DFT results

* Cu located at the Σ5 (001) twist grain boundary of fcc Al, Γ = 1/0.80 atoms/nm²: RPBE (remark: only its sign in r2SCAN was checked against measurements) Rice-Wang change in work of separation per solute atom, solute at its most stable site on either fracture surface (negative if embrittling) 0.21 eV
* reaction 13/2 [Al(N(CH3)2)3]2(g) + 12 Ti(CH3)Cl3(g) → Ti3Al(s) + 12 Al(N(CH3)2)2(CH3)(g) + 9 TiCl4(g) + 15/2 HN(CH3)2(g) + 15/2 CH3NCH2(g): RPBE//rev-vdW-DF2 (remark: this method missed its lab check, putting depositions too far uphill) reaction free energy ΔG(T = 200 °C, p_i = 1 bar for each gas) -3.18 eV
* rutile SnO2 (#136), indium atom occupying a tin lattice site, total magnetic moment 1 μB for q = 0 and 0 μB for q = -1: HISS (remark: such barriers missed their lab check, and real ones can be far lower) classical electron capture barrier at charge 0 from the configuration coordinate diagram 0.36 eV, electron capture barrier from Marcus theory (initial charge state 0) 0.39 eV, classical barrier to hole trapping by the defect in charge state -1, from configuration-coordinate curves 0.00 eV, non-radiative hole-capture barrier by Marcus theory, starting from charge state -1 0.01 eV
* reaction Ni(iPr-amd)2* → Ni(iPr-amd)* + iPr-amd* on Ni/Si-terminated NiSi(111) precovered with 3.9 Cl per nm², 1.54 nm² cell, iPr-amd: N,N'-diisopropylacetamidinate: r2SCAN+rVV10//rev-vdW-DF2 (remark: the same calculation in rev-vdW-DF2 missed its lab check on clean surfaces' barriers; the saddle has no imaginary mode on a rigid slab; the layer rearranges into a higher form than its reference, and a lower one may exist; the search may have missed a lower arrangement of the layer) transition-state energy referenced to the vapor-phase reactant -2.06 eV
* monoclinic ZrO2 (#14), complex of a zirconium-site vacancy and a tantalum atom occupying a zirconium lattice site, charge -3, atom: O with 1 Ta at 1.89 Å and 1 Zr at 2.00 Å, 1.9 Å from the defect: r2SCAN ΔSCF (remark: such values missed their lab check) O 1s XPS chemical shift vs. the equivalent site in the defect-free crystal -0.72 eV, O 1s core-level shift with respect to the site-averaged pristine bulk value -0.94 eV, initial-state term of ΔE_B(O 1s) (defective minus perfect crystal, same site) -0.58 eV, final-state contribution to the O 1s core-level shift relative to the same site in the perfect crystal -0.14 eV
* diamond cubic Si (Fd-3m), B on Si's site next to interstitial C, net spin 0 μB at charge +1 and 1 μB at charge 0: DFT-HSE06 (1+/0) donor level above the valence band 0.15 eV, (1+/0) donor level below the conduction band 0.99 eV
* second intermediate in the aqueous cleavage of the Si-N bond of SiF2-NH in the ring SiF2NH(SiH2NH) (a cluster model of silicon nitride) by HF with H3O⁺, 3 further explicit waters, etchant at 1 mol/L, its parts already together, associative path; at this point: adduct: B3LYP-D4/C-PCM Si(central)–N(leaving) bond length 1.998 angstrom
* hydroxylated monoclinic HfO2(001) at a bridging-OH density of 7.6 nm⁻², ordered monolayer of the silanetriol C10H7F17O3Si (O-H* + R-Si(OH)3 → O-Si(OH)2R* + H2O, R = 1H,1H,2H,2H-perfluorodecyl), 2.53 × 10¹⁴ molecules/cm², 2 per cell: BEEF-vdW on rev-vdW-DF2 geometries (remark: this kind of calculation missed its lab check; such changes were mostly too negative; the silanes aren't cross-linked) coating-induced work function change Δφ from the vacuum level shift under flat-band conditions 0.47 eV
* ordered Hf0.5Zr0.5O2 (#7), silicon atom occupying a hafnium lattice site, total magnetic moment 1 μB for q = -1 and 0 μB for q = -2: DD-r2SCAN (remark: a lower electronic state was found; such barriers missed their lab check, and real ones can be far lower) classical electron capture barrier at charge -1 from the configuration coordinate diagram 0.02 eV, electron capture barrier from Marcus theory (initial charge state -1) 0.04 eV
* NbAl3 (I4/mmm), Fe on Nb's site: RPBE on r2SCAN geometries (remark: not checked against measurements) defect formation energy of dissolved Fe, chemical potentials fixed by bulk Fe and bulk Nb 1.35 eV
* fluorinated wurtzite-phase ZnO(10-10) carrying 11.9 F/nm², surface Zn atom (bonded to O and 2 F, and to 2 F of the adsorbate; 2.6 Å below the adsorbate-free surface's top heavy atom) beside intact adsorbed MoF6, coverage 0.75 × 10¹⁴ cm⁻²: PBEsol ΔSCF on r2SCAN+rVV10 geometries (remark: its lab check passed, but had no case like this; the surface is metastable, as it has a lower form; partly dissociated, with a bond stretched by over 18%; at best metastable, as a reacted form is lower; a bond of the surface opens) Zn 2p3/2 BE shift from the substrate signal 1.02 eV
* SiH3 on Ni-terminated δ-Ni2Si(100) (b < a < c setting) with 5.7 Cl nm⁻² preadsorbed, slab cell with a surface area of 1.05 nm²: rev-vdW-DF2 shortest interfacial Si–Ni bond, adsorbate Si to surface Ni 2.30 angstrom, shortest interfacial H–Ni bond, adsorbate H to surface Ni 1.62 angstrom, maximum Si–H bond distance in the adsorbate 1.67 angstrom
* tantalum nitride (Ta4N5) (#87), titanium atom occupying a tantalum lattice site, element-rich limits at μ_i = μ_i(pure element) or where a vacancy formation energy reaches zero, other compounds neglected: optB86b-vdW on r2SCAN geometries (remark: not checked against measurements) solution energy of Ti under Ta-rich conditions, relative to bulk Ti -1.34 eV, solution energy of Ti under N-rich conditions, relative to bulk Ti -3.90 eV
* wurtzite AlN, complex of a nitrogen-site vacancy and a boron atom occupying an aluminum lattice site, charge +1, Cs symmetry, local vibrational mode: the highest of 2: DFT-r2SCAN (remark: may lie within the host's longitudinal optical band) KE(defect B)/KE(mode) 0.57, proportion of the vibrational mode's kinetic energy carried by an N neighbour 1.53 Å away from the B of the defect (greater share of 2 such neighbours) 0.13, fraction of the mode's kinetic energy on an N atom 1.53 Å from the defect's B (smaller fraction of 2 such atoms) 0.06, fraction of the mode's kinetic energy on one N atom 1.54 Å from the defect B atom 0.05, angle between the c axis and the displacement of the defect B atom 61 degrees
* CH3CH2CH2* dissociating to CH3CH2CH* + H* on Al/Cu-terminated θ-CuAl2(101): rev-vdW-DF2 length of the breaking C-H bond in the transition state 1.95 angstrom, magnitude of the imaginary frequency at the transition state in the rigid-slab approximation 836 cm⁻¹, q_ads(TS), net Bader charge -0.99 e, ZPE(TS) − ZPE(reactant state) -0.16 eV
* the second transition state in the aqueous cleavage of the In-As bond of In(OH)2(H2O)-AsH2 (a cluster model of InAs) by acid hydrolysis with H3O⁺, 6 further explicit waters, etchant at 1 mol/L, hydrolysis; at this point: In-As breaks: B3LYP-D4/C-PCM (remark: the vibrations don't confirm a saddle) In(central)–As(leaving) bond length 3.297 angstrom, magnitude of the imaginary wavenumber 27 cm⁻¹